Computed values

[r2SCAN+rVV10] Ni monomer on monolayer MoTe2 (remark: the adatom is metastable, as it's lower once it enters or rearranges the surface): distance to the closest Te atom at the energetically most favorable site = 2.36 angstrom, adatom z coordinate at its ground-state site, with the clean surface's topmost atom at z = 0 = 0.94 angstrom, Bader partial charge at the energetically preferred site = -0.02 e, Hirshfeld spin moment (absolute value) of the adsorbed atom at its global-minimum adsorption site = 0.00 μB